Simulation summary

According to ωB97M-V/SMD//B3LYP-D4, the third transition state in the aqueous cleavage of the Si-N bond of SiF3-N(CH3)2 (a cluster model of SiCN) by HF (3 further explicit waters, etchant at 1 mol/L, associative path; at this point: Si-O forms) has a Si-N Wiberg bond order (bond to the leaving group) of 0.47, an IAO partial charge of the central Si of 2.03 e, a leaving N atom charge (IAO) of -0.49 e and a forming-bond Si–O Wiberg index of 0.06.
At the PBE0-D3(BJ)/SMD//B3LYP-D4 level, the aqueous-phase reaction between NH<sub>2</sub>OH and GeH(GeH<sub>3</sub>)<sub>3</sub> forming Ge(GeH<sub>3</sub>)<sub>3</sub>(ONH<sub>2</sub>) and H<sub>2</sub> (1 M undissociated species in pure water, implicit solvent only) (remark: checked against only a few measurements) shows a Δ<sub>r</sub>G(25 °C) of 20.5 kJ/mol.
According to r²SCAN-D4//ωB97X-D3(BJ), the gas-phase dissociative ionization e⁻ + P(SMe)3 → P(SMe)2⁺ + SMe + 2 e⁻ (remark: not checked against measurements) has a thermochemical threshold at 0 K of 9.19 eV.
At the ωB97M-V/C-PCM//B3LYP-D4 level, the rupture of the Ge–N bond of GeF<sub>3</sub>-NH<sub>2</sub> (a molecular model of the oxidised surface of germanium nitride) by the OH⁻ anion in water (3 additional explicit H₂O, etchant at 1 mol L⁻¹, associative reaction path) (remark: this method missed its lab check) shows an effective activation Gibbs energy at 25 °C (maximum rise above the lowest preceding minimum, reactants included) of 43.9 kJ/mol and a log10(k<sub>Eyring</sub>/s⁻¹) per bond at 25 °C with 1 mol/L etchant of 5.1.
According to RPBE on rescaled r²SCAN geometries, I<sub>i</sub> diffusion in platinum (Pt) (space group Fm-3m, cubic) (via a kick-out step in which I replaces a lattice Pt atom) (remark: not checked against measurements; run without spin, though r2SCAN would give the crystal moments; the small cell strains the interstitial, raising its energy; the small cell strains the saddle, raising its energy) has a migration barrier for 3D diffusion without ZPE correction of 0.51 eV and an E<sub>m</sub> for 3D diffusion (incl. r2SCAN ZPE) of 0.50 eV.
At the harmonic transition-state theory on rev-vdW-DF2 level, the reaction Ta((CH3)3CN)(N(CH3)2)3(NH2)* + H* → Ta((CH3)3CN)(N(CH3)2)2(NH2)* + HN(CH3)2* on N-terminated ε-TaN(10-11) (remark: this method missed its lab check on barriers; only an estimate, as no saddle converged; further bonds break past the saddle) shows a log10 k<sub>fwd</sub> (s⁻¹ per site, unit coverages) at 200 °C of -7.8, a log10 k<sub>fwd</sub> (s⁻¹ per site, unit coverages) at 300 °C of -4.1, a log10 k<sub>fwd</sub> (s⁻¹ per site, unit coverages) at 400 °C of -1.6 and a log10 of the reverse rate coefficient in s⁻¹ per surface site at 300 °C, for unit coverages of the reacting species of -12.6.
According to ωB97M-V//ωB97X-D3(BJ), the reaction of GeH<sub>4</sub> with CH<sub>3</sub>CH(CH<sub>3</sub>)OH to form GeH<sub>3</sub>OCH(CH<sub>3</sub>)<sub>2</sub> and H<sub>2</sub> in the gas phase has a H(products) − H(reactants) at 298 K of -11.2 kJ/mol, a molar Gibbs energy change on reaction at 100 °C and a pressure of 1 bar of -1.9 kJ/mol, a molar Gibbs energy change on reaction at 200 °C and a pressure of 1 bar of 0.6 kJ/mol, a molar Gibbs energy change on reaction at 300 °C and a pressure of 1 bar of 2.9 kJ/mol and a molar Gibbs energy change on reaction at 400 °C and a pressure of 1 bar of 4.9 kJ/mol.
At the PBE0-D3(BJ)//ωB97X-D3(BJ) level, the gas-phase reaction Mo(CO)5 + SiH(OSiH3)3 → MoH(Si(OSiH3)3)(CO)5 (second reactant: a molecular model of a hydride; surface modeled: silica) (remark: not checked against measurements; the bond is only partly broken in the product) shows a H(products) − H(reactants) at 298 K of -78.2 kJ/mol.
At the rev-vdW-DF2 level, H<sub>2</sub>O* + O* → 2 OH* on the Hf/N-terminated HfN(100) surface (remark: not checked against measurements) shows an energy of reaction with all species adsorbed separately of -1.52 eV.
According to rev-vdW-DF2, subsurface N_i in Mo(100) (nitrogen overlayer of 10.1 atoms/nm² (8 per cell), most loosely bound atom at its most stable interstitial site 2.15–4.3 Å deep, others left adsorbed) has a N height above the topmost atoms of the clean surface of -2.78 Å, a N–Mo nearest-neighbour distance of 1.98 Å, a d(N–N) to the nearest other atom of the adlayer of 3.75 Å and a N Bader charge of -1.44 e.
According to a mean-field microkinetic model on r²SCAN+rVV10//rev-vdW-DF2 (worse than guessing on published processes), Ir thermal ALD (Ir(EtCp)(COD)/purge/H<sub>2</sub>O/purge) on Ir(100) (doses: 10 Pa for 2 s then 100 Pa for 10 s, with 5 s purges, cod: 1,5-cyclooctadiene) (remark: this model missed its lab check; the model has no sink for the precursor's carbon, so any that stays limits growth; no sign that the precursor is stable) has an upper temperature limit of the ALD window (scanned from 50 to 400 °C) of 400 °C.
According to RPBE//rev-vdW-DF2, the SiH<sub>3</sub>CH<sub>3</sub>* → SiH<sub>2</sub>CH<sub>3</sub>* + H* step on Si-terminated t-MoSi<sub>2</sub>(112) at a CH<sub>3</sub> precoverage of 6.5 nm⁻² (surface cell area 1.24 nm²) (remark: the surface itself rearranges; the layer rearranges into a lower form than its reference; the layer has a lower arrangement that the search missed; the barrier may be far too high, as the path may not begin at the reactant's lowest pose; counts from the reactant's rearranged layer; the top may be too high, as its layer is in a higher form than the reactant's; may include a further rebuilding of the surface; the barrier may be far too high, as the top wasn't joined to the reactant; no saddle, as the path falls straight to the products; the reactant is unbound in this method, so this means little) has an E<sub>max</sub>(proposed path) − E(adsorbed reactant) of 1.57 eV.